DFT results

rSCAN gives a nanosheet of ZrS₂ (two layers, parallel, S over a deeper S) an E_vac − E_VBM of 6.74 eV.